formula; space group; case; functional; net magnetic moment [μB/atom]; experimental value
CoV; Pm-3m; +0.5% uniaxial strain along [110]; LAK; 0.99; -
Co6PdPt3Ni4; P1; -; r2SCAN; 1.15; -
Cr2ZrTi2CO4; Imm2; -; PBEsol; 0.37; -
PuTl3; Pm-3m; +4.5% biaxial strain in the (111) plane, other dimensions held; PBEsol; 0.00; -
Fe2B; I4/mcm; +2.4% biaxial strain in the (001) plane; r2SCAN+rVV10; 1.57; unstrained Fe2B (CuAl2 type, I4/mcm): saturation moment per atom 1.27 μB
Ti4CoAg3; P4/mmm; -; r2SCAN+SOC; 0.52; -
Co4CuAl3; Pmmm; at 1.5 GPa; PBEsol; 0.08; -
Fe3N; P6322; -; MS1; 1.65; saturation moment per atom 1.5 μB (ε)
Ti2CrCN2; Fmm2; at 4 GPa; PBEsol; 0.00; -
NaCuMnTeSe; P3m1; -; HSE06; 1.00; -
NiCo2; Fd-3m; -; PBEsol+SOC; 1.35; -
TaVSi; P-62m; -; PBEsol; 0.12; -